DFT results

Zr3B4Bi2 (P-3m1) by r2SCAN+rVV10 → net magnetization 0.00 μB per atom
Ti2CuZnGe2 (Pmn21) by r2SCAN meta-GGA → E_f -0.41 eV per atom
monoclinic HgBiO2Cl (C2/c) by r2SCAN+D4 → mean atomic volume 19.6 A^3/atom
In4Se3 (Pnnm), (010) surface by r2SCAN meta-GGA (remark: on (010), next to In) → H2 dissociation barrier starting from the gas-phase molecule at the r2SCAN level 1.32 eV, r2SCAN dissociative adsorption energy of H2 (adjacent fragments) 0.64 eV, H2 dissociation TS energy (r2SCAN) 1.32 eV